The point defect V_O× (site 1 of 2) in ScInO₃ (space group #146) (40-atom supercell, elemental reference states) was studied in MACE-MPA-0 (machine-learned potential), where its formation energy equals 5.00 eV.
The point defect Se_Sb× (site 1 of 2) in Sb₂SnSe₅ (space group #1) (32-atom supercell, elemental reference states) was studied in r²SCAN+D3(BJ) (remark: doubtful), where its formation energy equals 1.29 eV.
The point defect La_Ca× in CaLa₂Zn (space group #99) (32-atom supercell, elemental reference states) was studied in HSE06 (remark: doubtful: it includes the strain energy of another functional's geometry), where its formation energy equals -0.30 eV.
Within r2SCAN, the point defect V_Ir× in IrNiSi (space group #129) (24-atom supercell, elemental reference states) is found to have a formation energy of 0.45 eV.
The point defect V_La× (site 4 of 5) in La₁₄InSn (space group #123) (32-atom supercell, elemental reference states) was studied in r²SCAN+SOC (remark: doubtful: it includes the strain energy of another functional's geometry), where its formation energy equals 1.51 eV.
A neutral Mg vacancy (site 2 of 3) in SrMg5Y4 (space group P4/mmm) (40-atom cell, from the pure elements) was studied in PBEsol, where its formation energy equals 1.23 eV.
A neutral Ir vacancy in Ir2AuTe4 (space group Fd-3m) (56-atom cell, from the pure elements) was studied in GAM, where its formation energy equals 1.44 eV.
The point defect C_Si× (3-fold site) in ordered Ge₀.₂Si₀.₈C (space group #5) (40-atom supercell, elemental reference states) was studied in rev-vdW-DF2 (remark: doubtful: it includes the strain energy of another functional's geometry), where its formation energy equals 2.37 eV.
Within LDA, the point defect Ru_Sc× (next to 4 Pt and 4 Ru) in Sc₃Ru₂Pt (space group #164) (36-atom supercell, elemental reference states) (remark: doubtful: it includes the strain energy of another functional's geometry) is found to have a formation energy of 3.26 eV.
The point defect Ga_Ge× (site 2 of 3) in La₂Zn₃GaGe₄ (space group #115) (30-atom supercell, elemental reference states) was studied in PBEsol, where its formation energy equals -0.17 eV.
Within LDA, the point defect V_W× in NbWGeSi₃ (space group #99) (24-atom supercell, elemental reference states) (remark: doubtful: it includes the strain energy of another functional's geometry) is found to have a formation energy of 3.76 eV.
Within HSE06, the point defect V_N× (site 2 of 2) in Ti₅FeN₆ (space group #12) (36-atom supercell, elemental reference states) (remark: not the ground state; doubtful: it includes the strain energy of another functional's geometry) is found to have a formation energy of 2.30 eV.
Within LDA, the point defect Ni_Ti× in Ti₂Ni₃Cu₃ (space group #155) (32-atom supercell, elemental reference states) (remark: doubtful: it includes the strain energy of another functional's geometry) is found to have a formation energy of 2.27 eV.
Within r2SCAN, a neutral S vacancy (site 5 of 6) in CdZn5S6 (space group Cm) (24-atom cell, from the pure elements) is found to have a formation energy of 3.55 eV.
Within PBEsol, a neutral Li interstitial in MgHgZn4S6 (space group P3m1) (36-atom cell, from the pure elements) is found to have a formation energy of 0.11 eV.
Within HSE06, the point defect V_Mo× (site 1 of 5) in WMo₈Pt₃ (space group #10) (24-atom supercell, elemental reference states) (remark: doubtful: it includes the strain energy of another functional's geometry) is found to have a formation energy of 2.90 eV.